DFT results

When monoclinic MgTiS3 (C2/c, #15) is calculated with GGA-PBEsol, the electron effective mass is 1.95 electron masses.
When tetragonal KBe4As3 (P4/mmm, #123) is calculated with BEEF-vdW, the electron effective mass is 0.42 electron masses.
When BaAl2O4 (P6322) (-1.2% uniaxial strain along [0001]) is calculated with MS2, the electron effective mass is 0.45 electron masses.
We ran HSE06+D3(BJ) on C20H10Cl8O4 (P-1) (remark: doubtful) and found that its electron effective mass is 2.16 electron masses.
We ran r²SCAN on monoclinic SiO2 (C2/m, #12) and found that its electron effective mass is 0.44 electron masses. When SiO2 (amorphous) is measured, the electron mass is 0.5 m_e (film, tunnelling effective mass, thermally grown thin oxide, Fowler-Nordheim tunnelling).
When tetragonal Na2ZnSnSe4 (I-42m, #121) is calculated with AM05 (remark: doubtful), the electron effective mass is 0.20 electron masses.
We ran r2SCAN+D4 on Rn (Fm-3m) and found that its electron effective mass is 0.32 electron masses.
We ran LDA on trigonal CsHgGaF6 (P312, #149) and found that its electron effective mass is 0.73 electron masses.
We ran GLLB-SC on alpha-CF4 (C2/c, #15) (at a pressure of 3 GPa) and found that its electron effective mass is 0.73 electron masses.
When Sn2GeSe6 (R-3) is calculated with optPBE-vdW (remark: doubtful: the gap is so narrow that the bands may be inverted), the electron effective mass is 0.32 electron masses.
When Ag2AlBSe4 (I-4) is calculated with vdW-DF2, the electron effective mass is 0.12 electron masses.
When tetragonal Sb2O3 (P-421c, #114) is calculated with MS2, the electron effective mass is 0.37 electron masses.
We ran GGA-PBEsol on scheelite CaWO4 (+3% isotropic strain within the (100) plane) and found that its electron effective mass is 2.99 electron masses.
We ran vdW-DF-cx on trigonal MgZn3Se4 (P3m1, #156) (at the lattice parameters of MgZn3S4) and found that its electron effective mass is 0.13 electron masses.
When monoclinic Y2TaNbN4O2 (Pm, #6) is calculated with HLE16, the electron effective mass is 4.81 electron masses.
We ran HSE06+D3(BJ) on C6H7NO3 (P21/m) (at 6 GPa) and found that its electron effective mass is 2.40 electron masses.
When monoclinic C6H8As2 (P21/c, #14) is calculated with HSE06+D3(BJ), the electron effective mass is 0.48 electron masses.
We ran LDA on monoclinic MgSiAsP (C2, #5) (ordered, space group C2) and found that its electron effective mass is 0.35 electron masses.
When rhombohedral InGaAl5P7 (R3m, #160) (+1% isotropic strain within the (0001) plane) is calculated with r2SCAN+rVV10, the electron effective mass is 0.34 electron masses.
We ran HSE12s on monoclinic InAlTeSe2 (Cm, #8) (at the lattice parameters of InAlTeS2) (remark: doubtful) and found that its electron effective mass is 0.17 electron masses.
We ran mBEEF on rhombohedral InSbF6 (R-3, #148) (at the lattice parameters of InAsF6) and found that its electron effective mass is 0.90 electron masses.
When trigonal Mg5HgS4Se2 (P3m1, #156) is calculated with LDA, the electron effective mass is 0.20 electron masses.
When orthorhombic K2CdSiTe4 (Fmm2, #42) is calculated with r²SCAN, the electron effective mass is 0.57 electron masses.
When rhombohedral BaSiF6 (R-3, #148) is calculated with GGA-PBEsol, the electron effective mass is 0.52 electron masses.
When monoclinic C2H6Cd (P21/c, #14) (strained +4.5% in shear between [010] and [100]) is calculated with HSE06+D3, the electron effective mass is 0.92 electron masses.
We ran r2SCAN+rVV10 on trigonal Hf2Sn3S4Se6 (P3m1, #156) (-0.75% isotropic strain within the (0001) plane) and found that its electron effective mass is 0.49 electron masses.
We ran HSE06+D3 on trigonal Ga4Al4Te3SeS4 (P3m1, #156) (-4.5% strain applied along the [11-20] axis) and found that its electron effective mass is 0.54 electron masses.
When chalcopyrite CuGaTe2 (I-42d) (+0.5% uniaxial strain along [110]) is calculated with GGA-PBEsol, the electron effective mass is 0.04 electron masses.
We ran r²SCAN on monoclinic NaGaCl3Br (Cm, #8) (-2.4% strain applied along the [010] axis) and found that its electron effective mass is 0.64 electron masses.
When trigonal Ga5Al3Se7S (P3m1, #156) (strained +3% in shear between [11-20] and [0001]) is calculated with r2SCAN+D3(BJ), the electron effective mass is 0.28 electron masses.
When rhombohedral Pb2Cd2SnSe5 (R-3m, #166) (R-3m ordered phase, 25% dissimilar pairs) is calculated with GGA-PBEsol (remark: doubtful: the gap is so narrow that the bands may be inverted), the electron effective mass is 0.17 electron masses.
We ran r²SCAN on tetragonal BaLuTe2Br (P4/mmm, #123) and found that its electron effective mass is 0.27 electron masses.